Calculated properties

substitutional Mn on Ti sites at the (011) twin boundary in C54 TiSi2, solute coverage 3.53 nm⁻², axes a < b < c / DFT-LDA (remark: the solute's site lies off the boundary plane; the functionals differ on the solute's moment) / magnetic moment of the Mn solute 0.00 μB
MnP-type NiSi (110) twin boundary with Mn in place of Ni, 1.47 solutes per nm² of boundary / DFT-LDA (remark: the functionals differ on the solute's moment) / magnetic moment of the Mn solute 0.00 μB
Mn at the Σ9 (221)[1-10] symmetric tilt grain boundary in fcc Ir, substituting for Ir, 2.25 solute atoms per nm² / DFT (PBEsol) / magnetic moment of the Mn solute 2.74 μB
Mn substituting for Mo at the (112)[1-10] symmetric tilt grain boundary in C11b MoSi2, 4.89 solute atoms per nm² / DFT (PBEsol) (remark: the functionals differ on the solute's moment) / magnetic moment of the Mn solute 0.16 μB
Mn at the Σ9 (221)[1-10] symmetric tilt grain boundary in fcc Cu, substituting for Cu, 1.3 solute atoms per nm² / DFT-LDA / magnetic moment of the Mn solute 3.58 μB
Mn substituting for Al at the Σ5 (210)[001] symmetric tilt grain boundary in L12 Al3Sc, 0.89 solutes per nm² of boundary / DFT (PBEsol) / magnetic moment of the Mn solute 2.52 μB
manganese replacing ruthenium at a Σ5 (310)[001] symmetrical tilt boundary in CsCl-structured RuAl, 1.18 solutes per nm² of boundary / DFT (PBEsol) / magnetic moment of the Mn solute 3.27 μB
Mn substituting for Al at the Σ3 (112)[1-10] symmetric tilt grain boundary in CsCl-type NiAl, 1.24 solute atoms per nm² / DFT (PBEsol) / magnetic moment of the Mn solute 3.24 μB
Mn at the Σ7 STGB (boundary plane (21-30), tilt axis [0001]) in hcp Ru, substitutional (Ru replaced), solute loading 3.28 atoms per nm² / DFT (PBEsol) / magnetic moment of the Mn solute 3.46 μB
Mn in fcc Rh (at the Σ7 (321)[-111] STGB), substitutional (Rh replaced), solute loading 1.23 atoms per nm² / DFT-LDA / magnetic moment of the Mn solute 2.90 μB
Mn-decorated Σ5 (310)[001] symmetric tilt grain boundary in bcc Mo, substitutional (Mo replaced), solute loading 1.27 atoms per nm² / DFT (PBEsol) (remark: the functionals differ on the solute's moment) / magnetic moment of the Mn solute 2.14 μB
Mn on the Co site at the Σ11 (113)[1-10] symmetric tilt grain boundary of fluorite-structured CoSi2, 2.13 solutes per nm² of boundary / DFT (PBEsol) (remark: the functionals differ on the solute's moment) / magnetic moment of the Mn solute 0.96 μB